Compound, Symmetry, System, Method, Remark, Result
a 3-atom Ir cluster on α-cristobalite SiO2(101) with 4.9 Si-CH3 per nm², -, unreacted with the surface, rev-vdW-DF2, the same calculation in r2SCAN+rVV10 missed its lab check; rests on an intact structure that is metastable against reacting with the surface, energy of the heaped or upright form less the flat-lying form -0.28 eV
Si, -, "complex of Zn on a lattice site and the H interstitial, charge 0, spin 1/2, about C1 symmetry, nucleus: Si with 4 Si at 2.36 to 2.37 Å, 3.76 Å from the atom with the most spin", HSE, probably depends on the cell's size; the isotropic part lacks core polarization, A_iso(²⁹Si) -9.74 MHz; anisotropic part b of the silicon-29 hyperfine interaction (where A∥ = a + 2b) -4.60 MHz
amorphous oxide of Ga and Zn in the atomic ratio 1:2, -, "Ga atom (neighbours O at 1.80, 1.85, 1.85 and 1.87 Å; nearest metal Ga at 2.93 Å; 3.14 Å from the defect) at interstitial H (charge +1; as a hydroxyl; nearest metals Zn at 2.3 Å, Ga at 2.4 Å, Ga at 2.8 Å, Zn at 3.0 Å and Zn at 3.1 Å)", LAK on r2SCAN geometries, "such values missed their lab check; a learned potential made the glass; includes a lasting rearrangement of the glass; the sign means little, as η is near 1", ⁷¹Ga NMR quadrupolar coupling parameter C_Q 9.2 MHz; EFG tensor asymmetry 0.92
amorphous In-Ga-Zn-O (In:Ga:Zn = 3:2:1), -, "O atom (bonded to 1 In and 2 Ga at 1.88 to 2.13 Å), melt-quench model no. 2, without defects", r2SCAN with semicore states, such values missed their lab check; a learned potential made the glass, ¹⁷O quadrupole coupling C_Q (eQV_zz/h) 3.56 MHz
Ru(0001) surface with a 1/4 ML p(2×2) oxygen adlayer in hcp hollow sites, -, "O atom (bonded to S) of intact adsorbed MeSO3H, adsorbed at an areal density of 0.99/nm²", r2SCAN ΔSCF on r2SCAN+rVV10 geometries, "its lab check passed, but had no case like this; at best metastable, as a reacted form is lower", "O 1s binding energy (referenced to the Fermi level, calibrated to one measured line) 532.00 eV"
Mo, Im-3m, "substitutional Sn (Mo site) at the 1/2⟨111⟩ dislocation of edge character, 1/2⟨111⟩(110) slip system, dislocation line along ⟨112⟩, one defect every 7.7 Å along the dislocation", GGA-PBEsol, -, nearest-neighbor distance of Sn in the bulk 2.78 angstrom; Löwdin charge of Sn in the bulk -0.34 e
AlSb, F-43m, interstitial As, DD-RSH-CAM, a lower state may be missing; a charge may not be stable; this method missed its lab check on levels, ZPL position for electron capture by a center of charge 0 1.07 eV; relaxation energy for electron capture in charge state 0 0.16 eV; mean phonon energy of the q → q − 1 electron-capture transition with q = 0 32 meV; lower bound on the HR factor for electron capture at charge 0 5.0; classical CC-diagram barrier to nonradiative electron trapping by a defect of charge 0 1.30 eV; photoluminescence peak energy for radiative recombination of a conduction-band electron with the defect in charge state 0 0.91 eV
β-Si3N4, -, "Au incorporated on the Si sublattice, charge +1, spin 1, about C1 symmetry, nucleus: N with 2 Si at 1.74 to 1.75 Å and 1 Au at 2.04 Å, 2.98 Å from the atom with the most spin", DD-PBE0 on HSE06 geometries, -, isotropic part of the nitrogen-14 hyperfine tensor 5.34 MHz; ¹⁴N anisotropic hyperfine constant b (A∥ = a + 2b) 4.11 MHz; ¹⁴N nuclear quadrupole coupling constant 4.89 MHz; spin density integrated over the atom's Voronoi cell 0.142 electrons
Si2N2O, Cmc2_1, "H interstitial, N↑ − N↓ equivalent to 1 μB at q = 0 and 0 μB at q = -1", HISS + one-dimensional multiphonon theory with HSE06 coupling, "one charge is never the lowest (negative U); one vibration describes it poorly; depends on where the coupling is taken; such values missed their lab check badly, and real capture can be far faster", "electron-capture cross section of the 0 charge state at room temperature, direct multiphonon process 1.4e-17 cm²"
Ta5N6, P6_3/mcm, migration of the Al interstitial, r²SCAN, not checked against measurements; the ideal crystal is unstable in this method; a lower path may be missing, "activation energy for migration within the (001) plane 3.58 eV; upper bound on the migration barrier for three-dimensional diffusion 9.40 eV; solution energy at the highest saddle point, relative to bulk Al 4.42 eV"
"a-InGaZnO4 (low density, 5.24 g/cc)", -, "O atom (bonded to 1 In, 2 Ga and 1 Zn at 1.81 to 2.63 Å), melt-quench model no. 1, without defects", r2SCAN with semicore states, "such values missed their lab check; a learned potential made the glass; the sign means little, as η is near 1", ¹⁷O quadrupole coupling C_Q (eQV_zz/h) 2.97 MHz
gas-phase DEA pathway of Ru(C4H6)(CO)2 with Ru(C4H6)(CO)⁻ as the ionic fragment and CO as the neutral fragment, -, ligand: butadiene, B2GP-PLYP-D3(BJ)//ωB97X-D3(BJ), not checked against measurements, 0 K thermochemical threshold energy 1.08 eV
clean Ge(001)-(2×1) surface, -, "reaction SiH3CH3(g) → SiH2CH3* + H* (dissociative adsorption; SiH2CH3 goes to the Ge atom and H to the B atom) at the two atoms of one dimer (bare Ge and bare B), A = 2.56 nm² per surface cell", r2SCAN+rVV10, -, zero-point vibrational energy (ZPVE) correction to the reaction energy of the product relative to the separated reactants 0.07 eV
the reaction cyclo[C(CHCH)CHCHCHCH]* → cyclo[C(CCH)CHCHCHCH]* + H* on Al/Co-terminated CoAl(110), -, -, r2SCAN+rVV10//rev-vdW-DF2, not checked against measurements; the slab's lower magnetic state isn't used, ΔE_rxn (species adsorbed separately) -0.56 eV
pristine W(110), -, "reaction [S]* + MoCp2H2 → H* + [S]MoH(C5H5)2* (MoCp2H2 = bis(cyclopentadienyl)dihydridomolybdenum) at a full inhibitor layer of butanethiol (bound by BuSH → C4H9* + S* + ½ H2; 2.7 per nm²), A = 1.48 nm² per cell", r2SCAN+rVV10, not checked against measurements, "ΔE_rxn (separated reactants → adsorbed products) 0.17 eV; ΔE, separated reactants → separated products 3.13 eV"
wz-Al0.75Sc0.25N with a cation-site La concentration of 8.33%, -, "(0001) film, +2% epitaxial strain, one Al32Sc12La4N48 SQS supercell, single-domain state", DFT-LDA, not checked against measurements, elastic stiffness C11 252 GPa; elastic stiffness C12 132 GPa; elastic stiffness C13 125 GPa; elastic stiffness C33 183 GPa; elastic stiffness C44 91 GPa
Ir, Fm-3m, "close-packed A-step edge (square microfacet) on the (111) face, unreconstructed monatomic step, vicinal (557) surface, terrace width 13.3 Å, averaged over Ir atoms with coordination number 9 (cutoff 3.25 Å)", GGA-PBEsol, -, displacement Δz from the ideal bulk site along the outward normal of the vicinal surface -0.08 angstrom; average change from bulk in the lengths of bonds to neighboring atoms -0.8 %; centre of the occupied d band (εd − EF) -3.19 eV
GaN, -, "Ni incorporated on the Ga sublattice, charge -1, spin 1, about C1 symmetry, nucleus: N with 3 Ga at 1.91 Å and 1 Ni at 2.02 Å, 2.02 Å from the atom with the most spin", HSE, -, isotropic part of the nitrogen-14 hyperfine tensor 9.39 MHz; ¹⁴N anisotropic hyperfine constant b (A∥ = a + 2b) 1.78 MHz; ¹⁴N nuclear quadrupole coupling constant -0.74 MHz; asymmetry parameter of the electric-field-gradient (EFG) tensor 0.04; spin density integrated over the atom's Voronoi cell 0.062 electrons; PAW-sphere s spin population of the atom 0.007 electrons
atomic O adlayer on Si-terminated TiSi(210) (b < c < a), -, in-plane cell area 0.97 nm², rev-vdW-DF2, "the surface itself rearranges; at best metastable in rev-vdW-DF2; may be far too high, as forms that rebuild the surface were set aside", work function at an adsorbate density of 19.5 nm⁻² 4.92 eV; average net Bader charge on each adsorbate at 19.5 nm^-2 -1.42 e
gaseous Ir(CO)(CNMe)⁻, -, anion of: carbonyl(methyl isocyanide)iridium, ωB97M-V//ωB97X-D3(BJ), -, spin degeneracy of the electronic ground state 1
interstitial H in a non-crystalline In-Ga-Zn mixed oxide (In:Ga:Zn = 2:1:3 by moles of metal), -, "q = -1, H attached to an O that binds Zn at 2.05 Å, Zn at 2.13 Å and In at 2.29 Å, with the second-nearest O 2.56 Å from H", r²SCAN, a learned potential made the glass; this method's wavenumbers just missed their lab check, harmonic O-H stretching frequency 3733 cm-1; interatomic distance of the O–H bond 0.967 angstrom; net Bader charge of H 0.57 e
amorphous oxide of In and Ga in the atomic ratio 1:2, -, "Ga atom (bonded to 5 O; 3.78 Å from the defect) at an O vacancy (charge +2; the missing O was bonded to 2 In and 1 Ga; nearest metals Ga at 2.1 Å, In at 2.4 Å, In at 2.7 Å, Ga at 3.0 Å and Ga at 3.4 Å)", LAK on r2SCAN geometries, such values missed their lab check; a learned potential made the glass, ⁷¹Ga NMR quadrupolar coupling parameter C_Q 18.8 MHz
amorphous In-Ga-Zn-O (In:Ga:Zn = 4:2:3), -, "Ga atom (neighbours O at 1.81, 1.87 and 1.93 Å; H at 1.56 Å; nearest metal Zn at 2.87 Å; 1.56 Å from the defect) at an O vacancy holding one H (charge +1; as H on metal; the missing O was bonded to 1 In, 1 Ga and 1 Zn; nearest metals Ga at 1.9 Å, Zn at 2.3 Å, In at 2.6 Å, Zn at 3.0 Å and In at 3.5 Å)", LAK on r2SCAN geometries, such values missed their lab check; a learned potential made the glass, ⁷¹Ga NMR quadrupolar coupling parameter C_Q 26.5 MHz; EFG tensor asymmetry 0.86
amorphous TiO2 with 4.1 OH per nm², -, "reaction MoCl5 → MoCl4* + Cl* (with one of the surface's O pulled off it and onto the Mo), 1.46 nm² cell, gas at 10 Pa", transition-state theory on HSE06-D3(BJ)//r2SCAN+rVV10, "r2SCAN+rVV10 missed its lab check on sticking probabilities; a higher saddle may lie on the way; includes a surface proton's move; one patch of a glass that a learned potential made; other bonds change too; the product can fall back, so it assumes a further step that takes 1 s", "log10 of the net rate per site in s⁻¹ at 150 °C, ignoring competing reactions 4.2; log10 of the net rate per site in s⁻¹ at 250 °C, ignoring competing reactions 4.1; log10 of the net rate per site in s⁻¹ at 350 °C, ignoring competing reactions 4.1; log10 of the net rate per site in s⁻¹ at 450 °C, ignoring competing reactions 2.4"
amorphous HfO2 network, -, "one Ne atom, lowest-energy site in one cell, centered 2.54 Å from the nearest atom of the pristine glass, shortest contact Ne–O 2.60 Å", rev-vdW-DF2 on r2SCAN+rVV10 geometries, not checked against measurements; a learned potential made the glass, "gas insertion energy E_ins (w.r.t. the free gas, negative for binding) 0.22 eV"
gaseous ZnBr2, -, name: zinc dibromide, binary-encounter-Bethe (BEB) theory on Hartree-Fock orbitals with an ωB97M-V threshold, not checked against measurements, total electron-impact ionization cross section Q_ion(12 eV) 0.362 Å²; total electron-impact ionization cross section Q_ion(15 eV) 2.21 Å²; total electron-impact ionization cross section Q_ion(20 eV) 4.92 Å²; total electron-impact ionization cross section Q_ion(30 eV) 8.01 Å²; total electron-impact ionization cross section Q_ion(50 eV) 10.2 Å²; total electron-impact ionization cross section Q_ion(70 eV) 10.5 Å²
amorphous In-Ga-Zn-O (In:Ga:Zn = 5:1:3), -, "O vacancy (charge +1; the missing O was bonded to 2 In and 2 Zn; nearest metals Zn at 2.0 Å, Zn at 2.0 Å, In at 2.5 Å, In at 2.7 Å and Zn at 2.8 Å)", LAK on r2SCAN geometries, not checked against measurements; a learned potential made the glass; it may ionize in a larger cell; this form is never the stable one in HSE06, "root-mean-square width of the entire electron spin resonance spectrum arising from indium, gallium and hydrogen hyperfine interactions 18.7 mT; square root of the second central moment of the full EPR spectrum due to In, Ga and H hyperfine interactions without the nucleus contributing most 15.5 mT; normalized participation ratio of the spin density (~170-atom cell) 0.064"
an isolated pair of neutral Br and Sr atoms, -, "lowest electronic state found, positive if the Sr end is positive", scalar-relativistic r2SCAN, -, dipole at 0.7 Å internuclear separation 1.44 D; dipole at 0.8 Å internuclear separation 1.49 D; dipole at 0.9 Å internuclear separation 1.44 D; dipole at 1 Å internuclear separation -0.09 D; dipole at 1.1 Å internuclear separation 0.25 D; dipole at 1.2 Å internuclear separation 0.46 D
4H-SiC, P63mc, "B on Si's site next to a vacancy of C, 4H polytype, charge 0, spin 1/2, on the hexagonal site of C and the quasi-cubic site of Si, about Cs symmetry, nucleus: Si with 4 C at 1.88 Å, 3.04 Å from the atom with the most spin", HSE, -, spin density integrated over the atom's Voronoi cell 0.018 electrons; PAW-sphere s spin population of the atom 0.003 electrons; p-orbital spin population in the atom's PAW sphere 0.005 electrons; atomic d spin population ρd (PAW sphere) 0.004 electrons
gas-phase dissociative electron attachment e⁻ + SnMe2(CF3) → SnMe2⁻ + CF3, -, -, ωB97M-V//ωB97X-D3(BJ), not checked against measurements, 0 K thermochemical threshold energy 1.07 eV
dissociation of adsorbed AlHI2 into AlI2* and H* on Al-terminated Al3Ti(110), -, -, optB88-vdW//rev-vdW-DF2, this method puts whole depositions too far uphill, ΔE_rxn (species adsorbed separately) 0.05 eV
Sb replacing Si at the (113) twin boundary in C54-phase TiSi2, -, "Si-site substitution at a distance of 2.7 Å from the boundary plane, 0.72 nm² per solute atom, lattice parameters ordered a < b < c", r²SCAN, not checked against measurements, "bulk-to-segregation-site energy difference for the solute, substitutional in bulk TiSi2 as reference (negative = exothermic segregation) -0.04 eV"